{"formula": "SiO2(101) (α-cristobalite, single SiOH: 4.9 nm⁻²)", "case": "B atom (bonded to 3 F, and to O of the surface) of intact adsorbed BF3, coverage 0.61 per nm²", "xc": "r2SCAN+rVV10", "minimum bond distance r_min(B–F) [Å]": 1.34, "largest bond length d(B–F) [Å]": 1.38, "adsorbate–substrate bond distance d(B–O) [Å]": 1.66, "height z (z = 0 at the top heavy atom of the adsorbate-free surface) [Å]": 1.4}